AgCuAl2 in P-6m2 | DFT (PBEsol) | mean density of states in a window of roughly ±0.2 eV centred on E_F: 0.253 states/eV per atom
CuGaO2 in Cmc21, +1.5% biaxial strain in the (010) plane | rev-vdW-DF2 (remark: doubtful) | mean density of states in a window of roughly ±0.2 eV centred on E_F: 0.178 states/eV per atom
Ru3SiGe4 in P3m1, #156 | MS2 | mean density of states in a window of roughly ±0.2 eV centred on E_F: 0.714 states/eV per atom
GaFeLa2O6 in P4/mmm, #123 | DFT (r2SCAN) | mean density of states in a window of roughly ±0.2 eV centred on E_F: 0.109 states/eV per atom | spin polarization near E_F: -1.11 %
Ge3C in P-4m2, #115 | DFT (PBE) | mean density of states in a window of roughly ±0.2 eV centred on E_F: 0.066 states/eV per atom
L10 CuAu, -1% biaxial strain in the (001) plane | revPBE+D3(BJ) | mean density of states in a window of roughly ±0.2 eV centred on E_F: 0.315 states/eV per atom | average band velocity magnitude at E_F: 11.00 10⁵ m/s
NiCoHfSi2 in Cmme, #67 | SCAN | mean density of states in a window of roughly ±0.2 eV centred on E_F: 0.511 states/eV per atom
Pd in Fm-3m | PW91 | mean density of states in a window of roughly ±0.2 eV centred on E_F: 2.229 states/eV per atom | average band velocity magnitude at E_F: 2.778 10⁵ m/s | Hill shear modulus: 41.17 GPa | E_VRH: 114.3 GPa | elastic modulus C11: 201.1 GPa | elastic modulus C12: 154.3 GPa [experiment: shear modulus 48 GPa (polycrystal, 298 K), Young's modulus 117 GPa (cold worked), C11 226 GPa (fcc, single crystal, 298 K), C12 176.1 GPa (fcc)]
In2MgLi in F-43m, #216 | DFT (PBEsol) | mean density of states in a window of roughly ±0.2 eV centred on E_F: 0.491 states/eV per atom | average band velocity magnitude at E_F: 9.337 10⁵ m/s
Cu in Fm-3m, #225 | r²SCAN+D3(BJ) | mean density of states in a window of roughly ±0.2 eV centred on E_F: 0.280 states/eV per atom | average band velocity magnitude at E_F: 11.58 10⁵ m/s
ordered Ti0.5Zr0.5N in P-6m2, #187 | DFT (PBEsol) | mean density of states in a window of roughly ±0.2 eV centred on E_F: 0.276 states/eV per atom | average band velocity magnitude at E_F: 5.034 10⁵ m/s
Ni6PtMn in P4/mmm, #123, at 5 GPa | DFT (PBE) | mean density of states in a window of roughly ±0.2 eV centred on E_F: 1.481 states/eV per atom | spin polarization near E_F: -42.51 % | maximum local spin moment: 3.227 μ_B
MoTi3Si3Ge in Pmm2, #25 | DFT (LDA) | mean density of states in a window of roughly ±0.2 eV centred on E_F: 0.631 states/eV per atom
RuCoNiSi6 in P3m1, +6.75% shear strain between [0001] and [1-100] | DFT (LDA) | mean density of states in a window of roughly ±0.2 eV centred on E_F: 0.365 states/eV per atom
SnMn2W in Fm-3m, #225 | DFT (r2SCAN) (remark: doubtful) | mean density of states in a window of roughly ±0.2 eV centred on E_F: 0.204 states/eV per atom
AgCd in Pm-3m | DFT (LDA) | mean density of states in a window of roughly ±0.2 eV centred on E_F: 0.243 states/eV per atom | average band velocity magnitude at E_F: 14.77 10⁵ m/s